Simulation summary

Task: estimate the rigid-ion Morse (force field) result for MgZnO2 (P3m1).
Answer: volume per atom 11.8 Å^3/atom

Q: What does r2SCAN give for Ir2GaBi (P-6m2)?
A: The theoretical band gap E<sub>g</sub> is 0.00 eV.

Q: What does PBEsol give for HgZnSeTe (P3m1) (on the lattice of CdZnSeTe)?
A: The average distance from each atom to its closest neighbor is 2.584 angstrom and the average distance from the Hg site to its 4 nearest neighbors is 2.721 angstrom.

Q: What does r2SCAN give for NbMoC (P4/nmm)?
A: The volumetric mass density is 8.538 g cm⁻³, the average distance from each atom to its closest neighbor is 2.112 angstrom, the a is 3.194 angstrom, the lattice parameter c is 7.657 angstrom and the mean radius of the first coordination shell around the molybdenum site is 2.092 angstrom.

Q: What does HSEsol give for Sr<sub>3</sub>HfTi<sub>2</sub>O<sub>9</sub> (P4/mmm)?
A: The theoretical min. direct gap is 3.509 eV.

Task: estimate the PBE+D3(BJ) result for rhombohedral molybdenum disulfide (uniaxially strained by +2.4% along [11-20]).
Answer: a 3.157 angstrom, lattice parameter c 17.86 angstrom, volumetric mass density 5.098 g cm⁻³, average distance from each atom to its closest neighbor 2.393 angstrom, shortest S nearest-neighbour distance 2.392 angstrom and d<sub>max</sub> from S to its first coordination shell 2.413 angstrom
In the lab, unstrained MoS2 (3R, R3m) shows a density of 5.0098 g/cm³ (single crystal). In the lab, unstrained MoS2 (3R-MoS2 type, R3m) shows a = 3.166 Å.

Q: What does r2SCAN give for ordered Ge<sub>0.125</sub>Si<sub>0.875</sub> (C2/m) (biaxially strained by +1.5% in the (010) plane, cell otherwise fixed)?
A: The average distance from each atom to its closest neighbor is 2.381 angstrom, the shortest Ge nearest-neighbour distance is 2.404 angstrom and the d<sub>max</sub> from Ge to its first coordination shell is 2.429 angstrom.

Task: estimate the PBEsol result for VCo2Si (Fm-3m).
Answer: electronic density of states near the Fermi level (within about 0.2 eV) 1.166 states/eV per atom, ⟨v<sub>F</sub>⟩ 1.818 10⁵ m/s, spin polarization near the Fermi level 15.88 % and largest single-site spin moment (m<sub>max</sub>) 0.975 μ_B

Q: What does PET-OMat-S (machine-learned potential) give for RuTi (Pm-3m) (on the lattice of RuAl)?
A: The Voigt–Reuss–Hill shear modulus is 134.7 GPa, the Young's modulus (Voigt–Reuss–Hill average) is 348.8 GPa, the elastic stiffness c11 is 516.3 GPa, the elastic stiffness c12 is 167.6 GPa, the elastic stiffness c44 is 113.2 GPa and the Poisson's ratio (Hill) is 0.295.

Task: estimate the PBE+D3(BJ) result for ordered Ba<sub>0.5</sub>Sr<sub>0.5</sub>F<sub>2</sub> (P4/mmm) ((100) biaxial strain, ε = +2%).
Answer: volume per atom 19.1 Å^3/atom

Task: estimate the LDA result for MgZn4O8 (F-43m) (remark: doubtful).
Answer: electronic density of states near the Fermi level (within about 0.4 eV) 1.217 states/eV per atom

Task: estimate the PBEsol result for InB<sub>2</sub>N<sub>3</sub> (P3m1) (remark: doubtful).
Answer: Voigt–Reuss–Hill shear modulus 106.6 GPa, Young's modulus (Voigt–Reuss–Hill average) 277.4 GPa, elastic stiffness c11 327.3 GPa, elastic stiffness c12 168.8 GPa, elastic stiffness c13 119.7 GPa and elastic stiffness c33 685.5 GPa